{"compound": "CoSiW", "space_group": "Amm2, no. 38", "method": "PBE", "density of states N(E) averaged over approximately E_F ± 0.4 eV [states/eV per atom]": 0.597}
{"compound": "HfNTa", "space_group": "Pmn2₁, no. 31", "system": "Pmn21 order with 42% unlike pairs", "method": "LDA", "density of states N(E) averaged over approximately E_F ± 0.4 eV [states/eV per atom]": 0.397}
{"compound": "Ag₂AlCu", "space_group": "C2/c, no. 15", "method": "TPSS", "density of states N(E) averaged over approximately E_F ± 0.4 eV [states/eV per atom]": 0.271}
{"compound": "Ga₃N₂P", "space_group": "P6₃mc, no. 186", "method": "PBE", "density of states N(E) averaged over approximately E_F ± 0.4 eV [states/eV per atom]": 0.062}
{"compound": "Pb₃Sr", "space_group": "Pm3̄m, no. 221", "method": "WC", "density of states N(E) averaged over approximately E_F ± 0.4 eV [states/eV per atom]": 0.476}
{"compound": "NbO₈Ta₃", "space_group": "Immm, no. 71", "method": "LAK", "density of states N(E) averaged over approximately E_F ± 0.4 eV [states/eV per atom]": 0.365}
{"compound": "BiTl", "space_group": "P4/mmm, no. 123", "method": "revPBE", "density of states N(E) averaged over approximately E_F ± 0.4 eV [states/eV per atom]": 0.500}
{"compound": "C₂Si₂SnV", "space_group": "P3m1, no. 156", "method": "PBEsol", "density of states N(E) averaged over approximately E_F ± 0.4 eV [states/eV per atom]": 0.476, "DOS spin polarization near E_F [%]": 6.28, "largest single-site spin moment (m_max) [μB]": 1.834}
{"compound": "S₅Se₃Ta₂W₂", "space_group": "P3m1, no. 156", "method": "rev-vdW-DF2", "density of states N(E) averaged over approximately E_F ± 0.4 eV [states/eV per atom]": 0.352}
{"compound": "K2Sr8Si3S5", "space_group": "Fmm2", "method": "PBEsol", "remark": "doubtful", "density of states N(E) averaged over approximately E_F ± 0.4 eV [states/eV per atom]": 0.464}
{"compound": "Ni₄Ta₃", "space_group": "R3̄, no. 148", "method": "r2SCAN", "density of states N(E) averaged over approximately E_F ± 0.4 eV [states/eV per atom]": 0.904}
{"compound": "N₆SnTi₅", "space_group": "C2/m, no. 12", "system": "+4.5% biaxial strain in the (001) plane", "method": "r2SCAN", "density of states N(E) averaged over approximately E_F ± 0.4 eV [states/eV per atom]": 0.542}
{"compound": "MoSi₈W₃", "space_group": "P2/m, no. 10", "method": "optB86b-vdW", "density of states N(E) averaged over approximately E_F ± 0.4 eV [states/eV per atom]": 0.130}
{"compound": "Pd₂Se₃Te", "space_group": "P2₁, no. 4", "system": "+2.4% biaxial strain in the (010) plane, other dimensions held", "method": "PBE", "density of states N(E) averaged over approximately E_F ± 0.4 eV [states/eV per atom]": 0.552}
{"compound": "Al₄NbTi", "space_group": "P2, no. 3", "method": "LDA", "density of states N(E) averaged over approximately E_F ± 0.4 eV [states/eV per atom]": 0.851}
{"compound": "Ti3Mo3Al2C4", "space_group": "P3m1", "system": "at 7.5 GPa", "method": "r2SCAN", "density of states N(E) averaged over approximately E_F ± 0.4 eV [states/eV per atom]": 0.388}
{"compound": "Hf₅Si₃", "space_group": "P6₃/mcm, no. 193", "method": "WC", "density of states N(E) averaged over approximately E_F ± 0.4 eV [states/eV per atom]": 0.459}
{"compound": "NbS₇SeW₃", "space_group": "P3m1, no. 156", "system": "+2% uniaxial strain along [1-100], other dimensions held", "method": "GFN1-xTB (tight binding)", "density of states N(E) averaged over approximately E_F ± 0.4 eV [states/eV per atom]": 0.264, "strain energy per atom [meV/atom]": 3.653, "longitudinal stress in uniaxial tension (+) or compression (−) [GPa]": 3.295}
{"compound": "klockmannite CuSe", "method": "vdW-DF-cx", "density of states N(E) averaged over approximately E_F ± 0.4 eV [states/eV per atom]": 0.376}
{"compound": "Ta2Ti3Si", "space_group": "P63/mmc", "method": "PBEsol", "density of states N(E) averaged over approximately E_F ± 0.4 eV [states/eV per atom]": 1.225}
{"compound": "AgCrF₃", "space_group": "I4/mcm, no. 140", "method": "PBEsol", "density of states N(E) averaged over approximately E_F ± 0.4 eV [states/eV per atom]": 0.270, "DOS spin polarization near E_F [%]": 77.27, "largest single-site spin moment (m_max) [μB]": 2.993}
{"compound": "C14 Mn₂Nb", "method": "PBEsol", "density of states N(E) averaged over approximately E_F ± 0.4 eV [states/eV per atom]": 1.486, "DOS spin polarization near E_F [%]": 0.41, "largest single-site spin moment (m_max) [μB]": 0.541}
{"compound": "Sc2YN3", "space_group": "C2/m", "system": "on the lattice of Sc2InN3", "method": "PBEsol", "density of states N(E) averaged over approximately E_F ± 0.4 eV [states/eV per atom]": 0.044}
{"compound": "HfNb₂O₈Zr", "space_group": "Pm, no. 6", "method": "PBE", "density of states N(E) averaged over approximately E_F ± 0.4 eV [states/eV per atom]": 0.400}